Simulation summary

tetragonal Ca₂Mn₃NiAs₄ in P4̄m2, #115 by DFT-r2SCAN (remark: doubtful) -> D(E) averaged from about 0.4 eV below to about 0.4 eV above EF 0.473 states/eV per atom
monoclinic HfNbCuSi₂ in C2/m, #12, substitutional Zr on the Nb site, on 1 of 6 sublattice sites by DFT-r2SCAN -> D(E) averaged from about 0.4 eV below to about 0.4 eV above EF 0.281 states/eV per atom
trigonal CoCu in P3m1, #156, substitutional Fe on the Co site (site 5 of 7), 14.3% Fe doping by DFT-HSE06 -> D(E) averaged from about 0.4 eV below to about 0.4 eV above EF 0.308 states/eV per atom, degree of spin polarisation around EF -28.97 %, total spin moment per cell 14.12 μ_B, largest single-site spin moment (m_max) 3.058 μ_B
hexagonal YAg₆Al₄ in P6̄m2, #187, neutral H at an interstitial site, 33-atom supercell by DFT (LDA) -> D(E) averaged from about 0.4 eV below to about 0.4 eV above EF 0.303 states/eV per atom
triclinic AuTeH in P1̄, #2, substitutional Bi on the Te site, on 1 of 12 sublattice sites by HSE06+D3(BJ) -> D(E) averaged from about 0.4 eV below to about 0.4 eV above EF 0.094 states/eV per atom
tetragonal CrPt₆Sb in P4/mmm, #123, neutral Cr on the Sb site, 32-atom supercell by DFT-PBEsol -> D(E) averaged from about 0.4 eV below to about 0.4 eV above EF 1.002 states/eV per atom, degree of spin polarisation around EF 50.97 %, total spin moment per cell 15.77 μ_B, largest single-site spin moment (m_max) 3.007 μ_B
InNiSb in F-43m by DFT-HSE06 (remark: doubtful) -> D(E) averaged from about 0.4 eV below to about 0.4 eV above EF 0.256 states/eV per atom
tetragonal Mg₂Pd in I4₁/amd, #141, neutral Mg vacancy defect (6-fold site), 48-atom supercell by MS-PBEl -> D(E) averaged from about 0.4 eV below to about 0.4 eV above EF 0.387 states/eV per atom
monoclinic Au₃InSbBi in P2₁/m, #11 by HSE03 -> D(E) averaged from about 0.4 eV below to about 0.4 eV above EF 0.380 states/eV per atom
trigonal SnPt₃SSe₇ in P3m1, #156 by r²SCAN+D3(BJ) -> D(E) averaged from about 0.4 eV below to about 0.4 eV above EF 0.121 states/eV per atom
Sc5Si3 in P63/mcm, Nb substituting for Sc (8-fold site), 1 in 30 by DFT-PBEsol -> D(E) averaged from about 0.4 eV below to about 0.4 eV above EF 0.715 states/eV per atom
monoclinic TiCu₆Al₆ in C2/m, #12, substitutional Pb on the Al site (site 2 of 3), on 1 of 12 sublattice sites by mBEEF -> D(E) averaged from about 0.4 eV below to about 0.4 eV above EF 0.300 states/eV per atom
monoclinic Pd₂Sb in Cc, #9, substitutional Bi on the Sb site (9-fold site), on 1 of 12 sublattice sites by r²SCAN+SOC -> D(E) averaged from about 0.4 eV below to about 0.4 eV above EF 0.293 states/eV per atom
Ba2Ga3Al in Fmmm, Zr substituting for Ba (next to 4 Al and 8 Ga), 1 in 8 by DFT-r2SCAN -> D(E) averaged from about 0.4 eV below to about 0.4 eV above EF 0.562 states/eV per atom
B2 TiRu in Pm-3m by WC+SOC -> D(E) averaged from about 0.4 eV below to about 0.4 eV above EF 0.306 states/eV per atom
tetragonal Ag₃Cu₂ in I4/mmm, #139, substitutional Au on the Cu site, on 1 of 10 sublattice sites by SOGGA (remark: doubtful) -> D(E) averaged from about 0.4 eV below to about 0.4 eV above EF 0.257 states/eV per atom
orthorhombic Zr₄Ag₃AuZn₈ in Imm2, #44 by DFT-HSE06 -> D(E) averaged from about 0.4 eV below to about 0.4 eV above EF 0.403 states/eV per atom, energy of mixing ΔE_mix (reference states: ZrAuZn₂ and ZrAgZn₂, both in space group Cmcm) 1.756 meV atom⁻¹
Pd5SnGe in P4/mmm, Mg substituting for Sn, 1 in 4 by r²SCAN+SOC -> D(E) averaged from about 0.4 eV below to about 0.4 eV above EF 0.231 states/eV per atom
trigonal HfGe₂ in P3₂12, #153, substitutional Ta on the Hf site, on 1 of 9 sublattice sites by BEEF-vdW -> D(E) averaged from about 0.4 eV below to about 0.4 eV above EF 0.347 states/eV per atom
monoclinic W₂Mo₂P₅As₃ in Cm, #8, neutral P vacancy defect (next to 2 Mo, 1 P and 2 W), 36-atom supercell by DFT-PBEsol -> D(E) averaged from about 0.4 eV below to about 0.4 eV above EF 0.360 states/eV per atom
tetragonal LaPt₂AlSi in P4/nmm, #129 by DFT-r2SCAN -> D(E) averaged from about 0.4 eV below to about 0.4 eV above EF 0.625 states/eV per atom
SnZr2MoS8 in C2/m, neutral Sn-on-Zr antisite, 24-atom cell by DFT-PBEsol -> D(E) averaged from about 0.4 eV below to about 0.4 eV above EF 0.373 states/eV per atom
monoclinic Nb₆Si₅ in C2/c, #15, neutral Nb vacancy defect (5-fold site), 44-atom supercell by HSEsol -> D(E) averaged from about 0.4 eV below to about 0.4 eV above EF 0.406 states/eV per atom
trigonal Hf₂TaS₄Te₂ in P3m1, #156, substitutional Se on the Te site (next to 3 Ta), on 1 of 8 sublattice sites by HSE06+D3(BJ) -> D(E) averaged from about 0.4 eV below to about 0.4 eV above EF 0.280 states/eV per atom